Calculated properties

We ran r2SCAN on NaGd₂RuO₆ (space group No. 14) and found that its minimum ruthenium–oxygen bond distance d_min is 1.94 Å, its minimum sodium–oxygen bond distance d_min is 2.25 Å and its minimum gadolinium–oxygen bond distance d_min is 2.26 Å.
When CsK(SH)₂ (space group No. 6) is calculated with r2SCAN+rVV10, the minimum hydrogen–sulfur bond distance d_min is 1.35 Å, the minimum potassium–sulfur bond distance d_min is 3.38 Å and the minimum cesium–sulfur bond distance d_min is 3.39 Å.
We ran r2SCAN+U+rVV10 on K₂MnBr₂Cl₂ (space group No. 71) and found that its minimum manganese–chlorine bond distance d_min is 2.45 Å, its minimum manganese–bromine bond distance d_min is 2.76 Å and its minimum potassium–chlorine bond distance d_min is 3.01 Å.
When Sr₃Pd₂Ag₄ (space group No. 12) is calculated with r2SCAN, the minimum palladium–silver bond distance d_min is 2.68 Å, the minimum strontium–palladium bond distance d_min is 3.28 Å and the minimum strontium–silver bond distance d_min is 3.29 Å.
We ran r2SCAN on Sr₂YBiO₆ (space group No. 12) and found that its minimum bismuth–oxygen bond distance d_min is 2.10 Å, its minimum yttrium–oxygen bond distance d_min is 2.22 Å and its minimum strontium–oxygen bond distance d_min is 2.51 Å.
When NbRuGe (space group No. 62) is calculated with r2SCAN, the minimum ruthenium–germanium bond distance d_min is 2.45 Å and the minimum niobium–germanium bond distance d_min is 2.74 Å.
We ran r2SCAN+rVV10 on Sr₄Ni₃Bi₈ (space group No. 115) and found that its minimum nickel–bismuth bond distance d_min is 2.54 Å, its nearest-neighbour Bi–Bi distance is 3.22 Å and its minimum strontium–nickel bond distance d_min is 3.38 Å.
When Sc₃ZrPd₂ (space group No. 123) is calculated with r2SCAN, the minimum scandium–palladium bond distance d_min is 2.83 Å and the minimum scandium–zirconium bond distance d_min is 3.19 Å.